## cubic boron arsenide, nearest-neighbor Be_B–Hᵢ pair, charge 0, atom: As with 3 B at 2.05 to 2.06 Å and 1 Be at 2.10 Å, 2.1 Å from the defect
PBEsol ΔSCF on r²SCAN geometries results
remark: such values missed their lab check; one k-point can split like atoms by about 0.3 eV
EB(As 3d) − EB(As 3d, perfect crystal): -0.46 eV

## zinc-blende GaAs [F-43m], Cu on Ga's site next to a vacancy of As, charge -1, atom: As with 1 Cu at 2.30 Å and 3 Ga at 2.41 to 2.43 Å, 2.3 Å from the defect
r²SCAN ΔSCF results
remark: such values missed their lab check; one k-point can split like atoms by about 0.3 eV
EB(As 3d) − EB(As 3d, perfect crystal): -0.71 eV
initial-state term of ΔEB(As 3d) (defective minus perfect crystal): -0.73 eV
core-hole screening component of the arsenic 3d XPS chemical shift vs. the defect-free crystal: 0.02 eV

## CuAu-I ordered InGaAs₂, nearest-neighbor Si_Ga–V_As pair, In and Ga in alternate (001) planes (the real alloy is mostly random), charge 0, atom: As with 1 Si at 2.47 Å, 1 Ga at 2.49 Å and 2 In at 2.63 to 2.64 Å, 2.5 Å from the defect
HSE06 ΔSCF on r²SCAN geometries results
remark: such values missed their lab check; one k-point can split like atoms by about 0.3 eV
EB(As 3d) − EB(As 3d, perfect crystal): 0.04 eV

## 4H-SiC [P63mc], As on Si's site next to Ga on Si's site, 4H polytype, charge 0, on the Si site with 4 C at 1.88 to 1.89 Å and the Si site with 4 C at 1.89 to 1.90 Å, atom: As with 4 C at 1.89 to 1.93 Å, part of the defect
r²SCAN ΔSCF results
remark: such values missed their lab check
As 3d core-level binding energy shift relative to substitutional As on the Si site in charge state +1: -0.50 eV
initial-state As 3d binding-energy shift with respect to the As_Si defect with charge +1: -0.50 eV
As 3d XPS shift due to final-state effects (referenced to arsenic substituting for silicon in the +1 charge state): 0.00 eV

## HfO2 on GaAs(110), As atom (bonded to 3 Ga at 2.42 to 2.46 Å; 0.0 Å from the defect's centre; 0.7 Å into the GaAs from the interface) at an As dangling bond (backed by three Ga) (charge -1; 0.7 Å into the GaAs from the interface) in a stack
PBEsol ΔSCF on HSE06 geometries results
remark: atoms' shifts narrowly missed their lab check; one small model of the interface
As 3d core-level shift relative to the mean binding energy inside defect-free GaAs: -0.67 eV
As 3d ΔBE (initial-state part, ref. mean BE inside GaAs without the defect): -0.71 eV
final-state shift ΔE_fin(As 3d) relative to the defect-free GaAs interior mean: 0.04 eV